First-principles data

LAK on r2SCAN geometries gives an O atom (bonded to 2 In and 1 Ga; 3.74 Å from the defect) at an O vacancy holding one H (charge -1; as H on metal; the missing O was bonded to 3 In and 1 Ga; nearest metals In at 1.9 Å, In at 2.0 Å, Ga at 2.1 Å, In at 2.7 Å and Ga at 3.7 Å) in amorphous indium-gallium oxide (3:1 In:Ga) (remark: such values missed their lab check; a learned potential made the glass; it may ionize in a larger cell; metals trap two of the electrons, and in HSE06 such forms are almost never as stable as charge +1; the sign means little, as η is near 1) a quadrupole coupling C_Q of ¹⁷O of -3.25 MHz.
r2SCAN meta-GGA gives an O atom (bonded to 3 In at 2.08 to 2.27 Å) in amorphous 3:2:1 indium-gallium-zinc oxide (defect-free, quenched sample 7) (remark: such values missed their lab check; a learned potential made the glass) a quadrupole coupling C_Q of ¹⁷O of 4.12 MHz and a field-gradient asymmetry η of 0.52.
r2SCAN meta-GGA gives an O atom (neighbours Zn at 1.91 Å (which has 4 O), Zn at 2.05 Å (5 O), In at 2.16 Å (5 O), In at 2.42 Å (5 O); 2.99 Å from the defect) at an O vacancy holding two H (charge 0; as two H on metals; the missing O was bonded to 2 In and 2 Zn; nearest metals Zn at 1.8 Å, In at 2.2 Å, In at 2.4 Å, Zn at 2.6 Å and Ga at 3.3 Å) in amorphous In-Ga-Zn oxide (In:Ga:Zn = 1:1:2) (remark: such values missed their lab check; a learned potential made the glass) a quadrupole coupling C_Q of ¹⁷O of 1.12 MHz and a field-gradient asymmetry η of 0.49.
HSE06 on r2SCAN geometries gives an O atom (bonded to 1 In and 2 Ga; 3.21 Å from the defect) at an O vacancy (charge 0; the missing O was bonded to 2 In and 1 Ga; nearest metals In at 1.3 Å, In at 1.9 Å, Ga at 2.6 Å, Zn at 3.1 Å and In at 3.9 Å) in amorphous 4:1:1 indium-gallium-zinc oxide (remark: such values missed their lab check; a learned potential made the glass; the sign means little, as η is near 1) a quadrupole coupling C_Q of ¹⁷O of -5.01 MHz.
HSE06 on r2SCAN geometries gives an O atom (bonded to 2 In and 1 Zn at 1.88 to 2.09 Å) in amorphous 2:1:3 indium-gallium-zinc oxide (defect-free, quenched sample 7) (remark: such values missed their lab check; a learned potential made the glass) a quadrupole coupling C_Q of ¹⁷O of 4.59 MHz.
r2SCAN meta-GGA gives an O atom (bonded to 3 In and 1 Ga; 3.20 Å from the defect) at interstitial H (charge -1; as H on metal; nearest metals In at 2.0 Å, In at 2.0 Å, Ga at 3.0 Å, Ga at 3.2 Å and In at 3.5 Å) in amorphous In-Ga oxide (In:Ga = 2:1) (remark: such values missed their lab check; a learned potential made the glass; usually not the lowest form at this charge; includes a lasting rearrangement of the glass) a quadrupole coupling C_Q of ¹⁷O of 2.29 MHz and a field-gradient asymmetry η of 0.56.
r2SCAN meta-GGA predicts that an O atom (bonded to 3 In and 1 Zn; 2.87 Å from the defect) at an O vacancy (charge +2; the missing O was bonded to 2 In and 2 Zn; nearest metals Zn at 2.1 Å, In at 2.4 Å, Zn at 2.5 Å, In at 2.7 Å and In at 3.2 Å) in amorphous indium-zinc oxide (2:1 In:Zn) (remark: such values missed their lab check; a learned potential made the glass) has a quadrupole coupling C_Q of ¹⁷O of 3.27 MHz and a field-gradient asymmetry η of 0.44.
HSE06 on r2SCAN geometries predicts that an O atom (bonded to 2 In and 2 Ga at 1.82 to 2.20 Å) in amorphous indium-gallium oxide (1:1 In:Ga) (defect-free, quenched sample 8) (remark: such values missed their lab check; a learned potential made the glass) has a quadrupole coupling C_Q of ¹⁷O of -2.20 MHz.
HSE06 on r2SCAN geometries gives an O atom (bonded to 1 Ga and 2 Zn; 2.95 Å from the defect) at an O vacancy (charge 0; the missing O was bonded to 1 Ga and 3 Zn; nearest metals Ga at 1.6 Å, Zn at 1.7 Å, Zn at 2.6 Å, Zn at 2.8 Å and Ga at 3.2 Å) in amorphous gallium-zinc oxide (1:5 Ga:Zn) (remark: such values missed their lab check; a learned potential made the glass) a quadrupole coupling C_Q of ¹⁷O of 4.79 MHz.
r2SCAN meta-GGA predicts that an O atom (bonded to 3 In at 2.05 to 2.13 Å) in amorphous indium-zinc oxide (5:1 In:Zn) (defect-free, quenched sample 3) (remark: such values missed their lab check; a learned potential made the glass) has a quadrupole coupling C_Q of ¹⁷O of 3.89 MHz and a field-gradient asymmetry η of 0.58.
r2SCAN meta-GGA predicts that an O atom (bonded to 1 In and 3 Zn; 3.15 Å from the defect) at an O vacancy (charge 0; the missing O was bonded to 5 Zn; nearest metals Zn at 1.7 Å, Zn at 1.8 Å, Zn at 2.0 Å, Zn at 2.1 Å and Zn at 2.5 Å) in amorphous indium-zinc oxide (1:2 In:Zn) (remark: such values missed their lab check; a learned potential made the glass; it may ionize in a larger cell) has a quadrupole coupling C_Q of ¹⁷O of 2.67 MHz and a field-gradient asymmetry η of 0.82.
r2SCAN meta-GGA gives an O atom (bonded to 1 In and 2 Ga at 1.85 to 2.16 Å) in amorphous In-Ga-Zn oxide (In:Ga:Zn = 3:1:1) (defect-free, quenched sample 8) (remark: such values missed their lab check; a learned potential made the glass) a quadrupole coupling C_Q of ¹⁷O of 6.32 MHz and a field-gradient asymmetry η of 0.40.
HSE06 on r2SCAN geometries gives an O atom (bonded to 2 In, 1 Ga and 1 Zn; 3.32 Å from the defect) at an O vacancy with one H 2.6 Å away (charge -1; as H on metal; the missing O was bonded to 1 In, 1 Ga and 1 Zn; the metals nearest to the vacant site are In at 1.5 Å, Ga at 1.6 Å, Ga at 2.6 Å, Ga at 3.5 Å and Ga at 3.6 Å) in amorphous InGaZnO4 (remark: such values missed their lab check; a learned potential made the glass; the structure isn't a minimum in HSE06; metals trap two of the electrons, and in HSE06 such forms are almost never as stable as charge +1) a quadrupole coupling C_Q of ¹⁷O of 1.39 MHz.
HSE06 on r2SCAN geometries gives an O atom (bonded to 1 In and 3 Ga; 2.87 Å from the defect) at an O vacancy holding one H (charge -1; as H on metal; the missing O was bonded to 1 In and 2 Ga; nearest metals Ga at 1.7 Å, Ga at 1.9 Å, In at 2.2 Å, In at 3.2 Å and Ga at 3.5 Å) in amorphous indium-gallium oxide (1:2 In:Ga) (remark: such values missed their lab check; a learned potential made the glass; the structure isn't a minimum in HSE06; metals trap two of the electrons, and in HSE06 such forms are almost never as stable as charge +1) a quadrupole coupling C_Q of ¹⁷O of -1.32 MHz.
r2SCAN meta-GGA predicts that an O atom (bonded to 2 In and 1 Ga; 3.74 Å from the defect) at interstitial H (charge +1; as a hydroxyl; nearest metals Ga at 2.3 Å, In at 2.5 Å, Ga at 2.8 Å, In at 2.9 Å and Zn at 3.0 Å) in amorphous 5:1:3 indium-gallium-zinc oxide (remark: such values missed their lab check; a learned potential made the glass; includes a lasting rearrangement of the glass; the sign means little, as η is near 1) has a quadrupole coupling C_Q of ¹⁷O of 3.99 MHz and a field-gradient asymmetry η of 0.96.
HSE06 on r2SCAN geometries gives an O atom (bonded to 2 In and 2 Zn; 3.07 Å from the defect) at an O vacancy holding one H (charge -1; as H on metal; the missing O was bonded to 1 In and 3 Zn; nearest metals Zn at 1.8 Å, Zn at 2.0 Å, Zn at 2.2 Å, In at 2.7 Å and Zn at 3.0 Å) in amorphous In-Zn oxide (In:Zn = 1:5) (remark: such values missed their lab check; a learned potential made the glass; it may ionize in a larger cell; metals trap two of the electrons, and in HSE06 such forms are almost never as stable as charge +1; includes a lasting rearrangement of the glass) a quadrupole coupling C_Q of ¹⁷O of 2.18 MHz.